Computed values

[DFT-PBE] Ba2CsO8S2Ta3 (P4/mmm): total magnetic moment per atom = 0.0 μB/atom